Computed values

Ti4W2C3S3 in C2/c, No. 15 was studied in r²SCAN, where its closest W–C contact distance equals 2.10 Å, its closest Ti–C contact distance equals 2.13 Å and its closest Ti–S contact distance equals 2.53 Å.

Ta2Ni3Pt4 in C2/m, No. 12 was studied in r²SCAN, where its worst-axis ρ0λ equals 23.7 ×10⁻¹⁶ Ω m².

Within r²SCAN, LaNiCuGa5 in Imm2 is found to have a volume of 17.1 A^3/atom.

BaCaGe4 in Immm was studied in r²SCAN, where its reflectance dip wavelength equals 640 nm and its reflectance at the dip minimum equals 37 %.

Na3Ce2NpS6 in C2/m, No. 12 was studied in r2SCAN shifted to the HSE06 gap, where its index of refraction at 589 nm for light polarized perpendicular to the ab-plane equals 2.16, its b-axis refractive index at 589 nm equals 2.52 and its na(589 nm) equals 2.52.

Sr3Zn2Ga in P4/mmm was studied in r²SCAN, where its mean Bader basin volume V_Bader of Sr equals 21.7 Å3, its mean Bader basin volume V_Bader of Zn equals 36.3 Å3 and its mean Bader basin volume V_Bader of Ga equals 38.0 Å3.

K4Co3F12 in C2/m, No. 12 was studied in r2SCAN+U shifted to the HSE06 gap, where its principal refractive index at 589 nm (axis inclined 49° to c) equals 1.55, its index of refraction at 589 nm along a principal axis tilted 30° from a equals 1.57 and its b-axis refractive index at 589 nm equals 1.59.

Ca2Pd5Zn5 in Pmmm, No. 47 was studied in r²SCAN, where its bare Drude plasma energy equals 4.84 eV, its lowest unscreened intraband plasma energy over electric-field directions equals 3.47 eV, its position of the lowest plasmon resonance equals 6.46 eV, its plasmonic FOM (−Re ε/Im ε) at 633 nm equals 0.90, its solar absorptance αs (opaque) equals 32 % and its luminous transmittance T_lum for a 10 nm thin film equals 37 %.